First-principles data

crystal & system & functional & remark & result \\
\hline
Zn on Hf's site near the interface of amorphous HfO2 on amorphous InGaZn4O7 & 2.5 Å into the amorphous HfO2 from interface 1, at a site bonded to 7 O & HISS & one site in one model; a metastable level in HSE06; the same calculation in HSE06 missed its lab check & transition level above valence band of amorphous InGaZn4O7 (+1/0) 1.79 eV; transition level above valence band of amorphous InGaZn4O7 (0/-1) 2.30 eV; transition level above valence band of amorphous InGaZn4O7 (-1/-2) 2.17 eV \\
interstitial-type Cu defect near the boundary of non-crystalline Al$_2$O$_3$ on non-crystalline InGaZn$_4$O$_7$ & distance to interface 1 = 1.8 Å, in a-Al$_2$O$_3$, CN(O) = 4 at q = +3, CN(O) = 4 at q = +1 & HSE06 & one site in one model; the glass itself may hold the carrier; not converged with the cell's size; this method missed its lab check & transition level above valence band of amorphous InGaZn4O7 (+3/+2) 0.23 eV; transition level below conduction band of amorphous InGaZn4O7 (+3/+2) 2.24 eV; transition level above valence band of amorphous Al2O3 (+3/+2) 0.19 eV; transition level below conduction band of amorphous Al2O3 (+3/+2) 5.25 eV \\